Calculated properties

vdW-DF2 run on Li2CuS2 [P-4m2, no. 115], 33% unlike-species pairs, P-4m2 ordering finished: total energy with respect to the P-4m2 configuration with 67% unlike-atom pairs = 76.40 meV/atom